formula & case & theory & remark & ΔG‡(25 °C, largest rise from reactants or any earlier minimum) [kJ/mol] & log10 k (Eyring, per bond, k in s⁻¹, 25 °C, 1 M etchant) \\
\hline
scission of the Si-N bond of Si(NH2)3-NH2 (a Si3N4 model cluster) by HF2⁻ in aqueous solution & 4 extra explicit H2O, [etchant] = 1 M, associative pathway & ωB97M-V/C-PCM//B3LYP-D4 & this method missed its lab check; ωB97M-V's Si-N barriers are far below those from measured etch rates & 51.3 & 3.8 \\